Simulation summary

Calculations on a C atom (bonded to 3 H and In; one of 2 alike) of intact adsorbed InMe2(OiPr) on (101)-oriented α-cristobalite SiO₂ with a single-silanol surface concentration of 4.9 × 10¹⁴ cm⁻² (at a coverage of 0.61/nm²) with r²SCAN+rVV10 (remark: at best metastable, as a reacted form is lower) yield a d(C–H) of 1.09 Å, a d(C–In) of 2.14 Å and a z − z(top heavy atom of the adsorbate-free surface) of 1.2 Å. Calculations on a C atom (bonded to 2 H, N and C; one of 4 alike) of intact adsorbed Hf(NEtMe)4 on hydroxylated monoclinic (-111) HfO₂ with surface densities of 2.3 × 10¹⁴ cm⁻² terminal OH, 2.3 × 10¹⁴ cm⁻² bridging OH and 2.3 × 10¹⁴ cm⁻² H₂O (at a coverage of 0.76/nm²) with r²SCAN+rVV10 (remark: at best metastable, as a reacted form is lower; a bond of the surface opens) yield a d(C–H) of 1.10 Å, a d(C–N) of 1.46 Å, a C–C bond length of 1.52 Å and a z − z(top heavy atom of the adsorbate-free surface) of 1.2 Å. With r²SCAN+rVV10, we obtain for a C atom (bonded to 3 H and O; one of 3 alike) of intact adsorbed SiPh(OMe)3 on uncovered (111) face of copper (at a coverage of 0.67/nm²) a d(C–H) of 1.09 Å, a d(C–O) of 1.44 Å and a z − z(top heavy atom of the adsorbate-free surface) of 3.1 Å.